First-principles data

Task: estimate the r2SCAN meta-GGA result for a (110) slab of Ti3NbFe2 (P4/mmm) (4.1 Å thick).
Answer: mean distance to the nearest neighbour 2.382 Å, distance between the film's outermost nuclei 2.127 Å and shortest distance between two atoms 2.296 Å

Task: estimate the r2SCAN meta-GGA result for a (100) slab of Hf2CoGe2 (P4/mbm) (6.2 Å thick).
Answer: density of states within about 0.2 eV of the Fermi level 1.025 states/eV per atom

Q: What does r2SCAN meta-GGA give for a Pb-on-Sc substitution (site 2 of 3) in Sc3InAl2N6 (Pm) (1 of 12 replaced)?
A: The net spin moment of the cell is 1 μB and the largest spin moment on one atom is 0.181 μB.

Task: estimate the r2SCAN meta-GGA result for the (100) surface of BaGa4 (I4/mmm) (11.3 Å film).
Answer: mean distance to the nearest neighbour 2.803 Å, distance between the film's outermost nuclei 9.335 Å and shortest distance between two atoms 2.610 Å